Simulation summary

According to r²SCAN, tetragonal NiIr7 (#139) has a volumetric mass density of 21.07 g/cc, a mean nearest-neighbour (NN) spacing of 2.678 Å, a cell length a of 3.811 Å, a c-axis length of 15.24 Å and a mean bond length between the Ir site and its 12 nearest neighbours of 2.695 Å. At the HSE12s level, rhombohedral Y6WO12 (#148) (+2% uniaxial strain along [0001], other dimensions held) shows a theoretical electronic band gap of 4.8 eV.